Calculated properties

Q: What does ωB97M-V//r2SCAN+rVV10 give for the ligand transfer O* + CF4 → O-CF3* + F*, which hands F to a top Si atom (originally bonded to 4 O) on amorphous SiO2 with 1.4 free OH per nm² (1.45 nm² cell) (remark: not checked against measurements; one patch of a glass that a learned potential made; the site is in a strained three-membered ring; the surface is metastable, as it has a lower form)?
A: The E_ads before reaction (negative = bound) is -0.31 eV, the reaction energy ΔEr from the isolated reactants to the product is -1.02 eV and the E_rxn at the lowest-energy site found, separated reactants → product is -2.00 eV.

Q: What does rev-vdW-DF2 give for an ordered monolayer of the thiol C11H22S (R-SH → RS* + ½ H2, R = undec-10-enyl) on bare Ir(111) (5.24 molecules per nm², 1 per cell)?
A: The number of tail bonds in the gauche conformation is 0 per cell, the mean number of surface anchoring bonds is 3 per molecule and the mean d(S_mol–Ir_surf) is 2.54 Å.

Task: estimate the ωB97M-V/SMD//B3LYP-D4 result for silicon–hydrogen bond cleavage by the OH⁻ ion in water for silicon modeled as a SiH(SiH3)2-H cluster (with 2 extra explicit water molecules and 1 M etchant, via an associative route) (remark: this method missed its lab check; rough, as its top isn't a saddle).
Answer: gas-phase electronic contribution to the activation free energy at 25 °C -81.1 kJ/mol, continuum solvation contribution to ΔG‡ at 25 °C 85.6 kJ/mol, zero-point correction to the Gibbs free energy barrier at 25 °C 0.5 kJ/mol and ΔH‡_thermal (25 °C, excl. ZPE) -0.4 kJ/mol

Task: estimate the r2SCAN+rVV10 result for a gold dopant on a lead site in clausthalite (lead selenide).
Answer: QTAIM charge of the Au atom with the defect in the -1 charge state -0.06 e

Task: estimate the HSE06 on r2SCAN geometries result for a Ga atom (neighbours O at 1.88, 1.90 and 1.90 Å; H at 2.13 Å; nearest metal Zn at 2.72 Å; 1.7 Å from the defect) with the most spin in its sphere at an O vacancy with one H 2.3 Å away (charge 0; as H on metal; the missing O was bonded to 1 Ga and 2 Zn; the metals nearest to the vacant site are Ga at 1.7 Å, Zn at 1.8 Å, Zn at 2.2 Å, Zn at 2.6 Å and Ga at 3.2 Å) in amorphous In-Ga-Zn-O (In:Ga:Zn = 1:3:6) (remark: a learned potential made the glass; this form is never the stable one in HSE06).
Answer: atomic s spin population ρs in the PAW sphere 0.122 electrons, np↑ − np↓ within the atomic PAW sphere 0.107 electrons and atomic d spin population ρd within the PAW radius 0.005 electrons

Task: estimate the r2SCAN+rVV10 result for Ge(100)-(2×1):H (one H per dimer atom) with 18.8 O per nm² adsorbed (surface area of 1.28 nm² per cell) (remark: a rebuilt layer, which a real surface needn't reach).
Answer: pre-modification mean Bader charge of surface Ge that becomes bonded to 2 added O -0.01 e, mean QTAIM (Bader) atomic charge of surface Ge in the modified surface, 2 added O attached 1.28 e, dbb(Ge–Ge), mean over intact back bonds, before modification, surface Ge bonded to 2 added O 2.461 Å and post-modification average Ge–Ge back-bond distance (unbroken bonds) at surface Ge sites with 2 added O 2.441 Å

Task: estimate the DD-PBE0 on r2SCAN+rVV10 geometries result for Mg-alloyed rock-salt SrO containing 2 Mg in place of Sr per 16 formula units (single stress-free SQS cell, Cm) (remark: not checked against measurements).
Answer: computed band gap 5.8 eV

Q: What does r2SCAN+rVV10//rev-vdW-DF2 give for SiH2CH3 adsorbed at Co/Si-terminated CoSi(100) with 3.2 nm⁻² of pre-adsorbed Me-amd (1.56 nm² cell, Me-amd: N,N'-dimethylacetamidinate) (remark: the same calculation in rev-vdW-DF2 missed its lab check on clean surfaces; the layer has a lower arrangement that the search missed; the slab's lower magnetic state isn't used; the clean surface's cell may differ in width)?
A: The coverage-induced change in adsorption energy from the clean surface (positive if weaker) is 1.05 eV.

Task: estimate the r2SCAN+rVV10//rev-vdW-DF2 result for the reaction Co(acac)2* → Co(CH3C(O)CHC(CH2)O)(acac)* + H* on Si-terminated CoSi2(111) precovered with 2.7 acac per nm² (1.49 nm² cell, acac: acetylacetonate) (remark: the same calculation in rev-vdW-DF2 missed its lab check on clean surfaces' barriers; the barrier may be far too high, as the path may not begin at the reactant's lowest pose; the surface itself rearranges; the layer rearranges into a higher form than its reference, and a lower one may exist; the search may have missed a lower arrangement of the layer; may be bound too weakly, as this method favours another spin; it binds differently on the clean surface).
Answer: coverage-induced shift of the transition-state energy from its clean-surface value, both relative to the gas phase 2.71 eV

Task: estimate the HSE06 result for a scandium dopant on a gallium site adjacent to the nitrogen vacancy in gallium nitride (GaN) (charge +2, spin 1/2, about Cs symmetry, nucleus: Ga with 3 N at 1.88 to 1.90 Å, 3.34 Å from the atom with the most spin, mean of 2 alike) (remark: the isotropic part lacks core polarization).
Answer: smallest-magnitude principal value of the ⁶⁹Ga hyperfine tensor -8.91 MHz, ⁶⁹Ga A-tensor eigenvalue of intermediate magnitude -9.36 MHz and ⁶⁹Ga principal hyperfine coupling constant (largest in magnitude) 73.8 MHz

Q: What does r²SCAN give for one impact of a neutral 5 eV H atom on clean Si0.5Ge0.5(100) with the p(2×2) buckled-dimer reconstruction (incident along the normal, aimed at a point 0.1 Å from the highest Si atom, on a line that passes 0.10 Å from Si 0.9 Å below the top and 1.97 Å from Ge 3.1 Å below the top, slab at 0 K, at the moment of the greatest force on the projectile) (remark: not checked against measurements; one trajectory, not a mean)?
A: The E_pot − E_pot(slab at rest, projectile at ∞) is 4.70 eV.

Q: What does ωB97X-D3(BJ) give for the gas-phase protolysis Mo(OH)2F4 + H2O → Mo(OH)3F3 + HF?
A: The length of the newly formed Mo–O bond in the first product is 1.85 Å, the Mayer bond order of the new Mo-O bond in the first product is 1.16, the Hirshfeld charge q(Mo) in the first product is 1.07 e, the r(H–F) for the bond formed in the second product is 0.93 Å and the MBO(H–F) for the new bond in the second product is 0.97.

Q: What does r2SCAN with HSE06 band edges give for Pd on Mg's site in MgAl2O4 spinel (Fd-3m) (in the growth that favours it most, with chemical potentials relative to the elements of -0.09 eV for Pd and -5.14 eV for Mg) (remark: the defect may not keep this charge in a larger cell; an unsure finite-size correction; not checked against measurements)?
A: The defect formation energy ΔHD,q (q = +4, EF = EV) is -0.47 eV.

Q: What does binary-encounter-Bethe (BEB) theory on G0W0 levels//ωB97X-D3(BJ) give for gaseous YCp3 (name: tris(cyclopentadienyl)yttrium) (remark: not checked against measurements)?
A: The electron-impact ionisation rate coefficient for Maxwellian electrons at kT = 2 eV is 2.4e-15 m³/s, the electron-impact ionisation rate coefficient for Maxwellian electrons at kT = 3 eV is 1.4e-14 m³/s, the electron-impact ionisation rate coefficient for Maxwellian electrons at kT = 5 eV is 7.3e-14 m³/s and the electron-impact ionisation rate coefficient for Maxwellian electrons at kT = 10 eV is 3.3e-13 m³/s.

Task: estimate the PBEsol result for a kink in the A step (close-packed, with a square microfacet) on the (111) surface of Al (Fm-3m) (unreconstructed, from the vicinal (15 13 23) surface with kinks 12.8 Å apart and terraces 9.3 Å wide, mean over the Al atoms with 10 neighbours within 3.41 Å).
Answer: outward displacement from the bulk position normal to the vicinal surface 0.15 Å and average bond length change relative to bulk 0.9 %

Task: estimate the r²SCAN result for an O atom (bonded to 3 Ga; 2.79 Å from the defect) at interstitial H (charge -1; as a hydroxyl; nearest metals Zn at 2.2 Å, Ga at 2.6 Å, Ga at 2.7 Å, Ga at 2.8 Å and Ga at 2.9 Å) in amorphous oxide of Ga and Zn in the atomic ratio 5:1 (remark: such values missed their lab check; a learned potential made the glass; metals trap two of the electrons; includes a lasting rearrangement of the glass).
Answer: ¹⁷O quadrupolar coupling constant C_Q 4.68 MHz and asymmetry parameter η of the electric field gradient tensor 0.27

Q: What does r²SCAN give for a sodium dopant on a nickel site in dinickel silicide (Ni2Si) (Pnma, #62) (most stable of the symmetry-inequivalent sites)?
A: The partial charge on sodium from Bader analysis is 0.75 e, the μ(Na) is 0 μ_B, the relaxation volume ΔV_rel is 8.8 Å³, the closest Na-Si contact is 2.54 Å and the closest Na-Ni contact is 2.57 Å.

Task: estimate the HISS + one-dimensional multiphonon theory with HSE06 coupling result for an aluminum dopant on a silicon site adjacent to a carbon dopant on a silicon site in beta-silicon nitride (μ_tot(q = 0) = 1 μB, μ_tot(q = -1) = 0 μB, q = 0 in a metastable atomic configuration) (remark: from an extrapolated curve; near or past the s-wave limit, so it only shows fast capture; such values missed their lab check badly, and real capture can be far faster).
Answer: hole trapping cross-section at 300 K, direct multiphonon mechanism, trap charge -1 before capture 1.2e-13 cm²

Task: estimate the PBEsol result for the band of the Ru-O stretch of O bonded to Mo and Ru (one mode per cell) at the reacting site after the step MoO2Cl* → MoO2* + Cl* (earlier: MoO2Cl2 dissociates at its bond to Cl) on clean (0001) surface of ruthenium (in-plane cell area of 1.0 nm²) (remark: such values missed their lab check in r2SCAN+rVV10; the product may have lower forms).
Answer: harmonic vibrational frequency 399 cm-1

Task: estimate the r²SCAN result for polar orthorhombic ZrO2 (space group Pca2₁) (polar-phase (011) in-plane lattice, ε∥ = 0%, this phase in its lowest-energy epitaxial orientation) (remark: not checked against measurements).
Answer: computed band gap 4.4 eV

Task: estimate the r²SCAN result for a freestanding 0.48-nm-thick (110)-oriented thin film of hafnium nitride (HfN) (Fm-3m, #225) (at 300 K, for charge transport in the [001] direction in a slab of 3 atomic planes) (remark: not checked against measurements; magnetic here, unlike the bulk, perhaps spuriously).
Answer: ballistic conductance per width G/W at -0.2 eV relative to the Fermi level 2.38 G₀/nm, ballistic conductance per width G/W at -0.1 eV relative to the Fermi level 2.65 G₀/nm, ballistic conductance per width G/W at +0.1 eV relative to the Fermi level 3.23 G₀/nm and ballistic conductance per width G/W at +0.2 eV relative to the Fermi level 3.84 G₀/nm

Task: estimate the G0W0@ωB97X-D3(BJ)//ωB97X-D3(BJ) result for gaseous PO2 (name: phosphorus dioxide) (remark: not checked against measurements).
Answer: EB of occupied level 7 (numbered from the HOMO, degenerate levels grouped) 16.2 eV, EB of occupied level 8 (numbered from the HOMO, degenerate levels grouped) 18.1 eV, EB of occupied level 9 (numbered from the HOMO, degenerate levels grouped) 19.0 eV, EB of occupied level 10 (numbered from the HOMO, degenerate levels grouped) 31.1 eV, EB of occupied level 11 (numbered from the HOMO, degenerate levels grouped) 31.8 eV and EB of occupied level 12 (numbered from the HOMO, degenerate levels grouped) 32.4 eV

Q: What does RPBE on rescaled r2SCAN geometries give for migration of the hydrogen interstitial in pentatitanium trisilicide (Ti5Si3) (P63/mcm, #193) (remark: not checked against measurements)?
A: The activation energy for migration along [001] neglecting zero-point energy is 0.30 eV and the ZPE-corrected migration barrier in the [001] direction (ZPE from r2SCAN) is 0.35 eV.

Task: estimate the r2SCAN ΔSCF on HSE06 geometries result for an O atom (bonded to 1 H at 0.97 Å and 2 Hf at 2.15 to 2.26 Å; bonded to the added H; 4.7 Å into the amorphous HfO2 from the SiO2/HfO2 interface nearest the channel's lower face) at interstitial H (charge +1; 5.2 Å into the amorphous HfO2 from the SiO2/HfO2 interface nearest the channel's lower face) in a stack of HfO2/SiO2 on Si(110) (remark: atoms' shifts narrowly missed their lab check; one small model of the interface; includes a wider rearrangement of the stack; includes this model's interface dipole).
Answer: O 1s core-level shift (CLS) referenced to the mean binding energy within the a-SiO2 on the channel's upper side in the absence of the defect -0.20 eV

Q: What does rev-vdW-DF2//r2SCAN+rVV10 give for the etch step *Ir + *OH + HF(g) → *Ir-F + H2O(g) (HF turning OH into H2O; once the site has reacted with 1 HF) on clean IrO2(110) surface (surface area of 1.20 nm² per cell) (remark: not checked against measurements; its electronic state is in doubt; other bonds change too; the saddle covers only part of the step)?
A: The reverse barrier from the adsorbed products is 0.14 eV.

Q: What does transition-state theory on r2SCAN+rVV10 give for the reaction Al-O + NH3 → Al-NH2 + H-O of one molecule with one Al-O bond in non-crystalline LaAlO3 (single typical site, bond length 1.79 Å, target Al coordination: 4 O, leaving O coordination: 2 Al and 1 La, angles to the bond at O: 93°, 126°) (remark: not checked against measurements; a learned potential made the glass; other bonds change too; the search is unsure in glasses with a metal; includes the molecule's move from another atom, where it may react more easily; the attacked bond doesn't fully break; no tunnelling or back reaction)?
A: The log₁₀ of the elementary-step rate constant in s⁻¹ once the molecule has reached the bond, at 400 °C is 5.2 and the log₁₀ of the elementary-step rate constant in s⁻¹ once the molecule has reached the bond, at 900 °C is 8.8.

Q: What does RPBE//r2SCAN+rVV10 give for the reaction O-SnBr3* + H2O → O-SnBr2(OH)* + HBr (co-reactant's ligand exchange; following O-H* + SnBr4 → O-SnBr3* + HBr; the grafted Sn is bonded to one O and two OH of the surface) on hydroxylated β-Ga2O3(010) with 5.8 terminal and 5.8 bridging OH/nm² (A = 1.37 nm² per surface cell) (remark: r2SCAN+rVV10 missed its lab check on barriers; a higher saddle may lie on the way; a lower path may exist; the barrier may be largely the molecule's release from another site; the saddle covers only part of the step)?
A: The activation barrier relative to the adsorbed state is 0.77 eV, the energy of the transition state above the separated reactants is 0.62 eV and the effective energy barrier including the desorption step (largest climb from any state to any later state) is 0.77 eV.

Q: What does r²SCAN give for a Ga atom (bonded to 4 O; 2.45 Å from the defect) at interstitial H (charge -1; as a hydroxyl; nearest metals Zn at 2.4 Å, Ga at 2.4 Å, Zn at 2.5 Å, Zn at 2.7 Å and Zn at 2.7 Å) in amorphous Ga-Zn oxide (Ga:Zn = 1:5) (remark: not checked against measurements; a learned potential made the glass; metals trap two of the electrons, and in HSE06 such forms are almost never as stable as charge +1; includes a lasting rearrangement of the glass; without the cell's charged background, about 0.2 eV higher per unit of positive charge; with the core hole its sign may differ)?
A: The Ga 1s BE shift (initial state only) vs. mean Ga BE of the defect-free film is 0.29 eV and the initial-state contribution to the Ga 1s binding energy shift, referenced to the same atom with no defect present is 0.14 eV.

Task: estimate the harmonic transition-state theory on optB88-vdW//rev-vdW-DF2 result for the decomposition of SiH3Cl* to SiH3* + Cl* over silicon-terminated TaSi2(10-12) with preadsorbed iodine (6.5 atoms/nm²) (in-plane cell area 1.53 nm²) (remark: the same calculation in rev-vdW-DF2 missed its lab check on clean surfaces' barriers; the barrier may be far too high, as the path may not begin at the reactant's lowest pose; the surface itself rearranges; the search may have missed a lower arrangement of the layer).
Answer: log10 of the unblocked reaction probability per gas-surface encounter at 300 °C (no blocking by the layer) -18.3

Task: estimate the r²SCAN result for a sulfur dopant on a nitrogen site adjacent to the nitrogen vacancy in aluminum nitride (AlN) (lowest-energy structure taken separately for each charge) (remark: not checked against measurements).
Answer: lowest diagonal component of the elastic dipole tensor in its principal axes, for charge state -1 and a Fermi level at the valence band edge (positive if it swells the crystal) 12.5 eV, middle principal elastic dipole moment at charge -1, Fermi level at VBM (sign convention: positive expands the crystal) 17.3 eV and largest principal value of the elastic dipole tensor in charge state -1 with the Fermi level at the VBM (positive for lattice expansion) 27.3 eV

Q: What does r2SCAN+rVV10 give for a shorted capacitor of wurtzite Ga0.67Sc0.33N (0001) between B-ended ZrB2(0001) electrodes (8 cation planes thick, ordered alloy with zigzag chains of the rarer cation, AlB2-type ZrB2 strained to fit the film, abrupt single-domain model, planes counted from the interface that the polarization points away from) (remark: not checked against measurements)?
A: The polar cation–anion offset (out of plane, cation plane no. 1) is 0.53 Å, the polar cation–anion offset (out of plane, cation plane no. 2) is 0.62 Å, the polar cation–anion offset (out of plane, cation plane no. 3) is 0.61 Å, the polar cation–anion offset (out of plane, cation plane no. 4) is 0.60 Å, the polar cation–anion offset (out of plane, cation plane no. 5) is 0.60 Å and the polar cation–anion offset (out of plane, cation plane no. 6) is 0.60 Å.

Task: estimate the PBEsol ΔSCF on r2SCAN+rVV10 geometries result for a C atom (in C2H4; bonded to 2 H and C, and to 2 W of the surface) of the adsorbed product of the step Et* → CH2=CH2* + H* (earlier: Et is adsorbed alone) on clean (110) surface of tungsten (at a coverage of 0.88/nm²) (remark: not checked against measurements; the product may have lower forms).
Answer: vacuum-referenced C 1s binding-energy shift (work function of the adsorbate-free surface added) vs. gas-phase C2H6 (C bonded to 3 H and C) -1.55 eV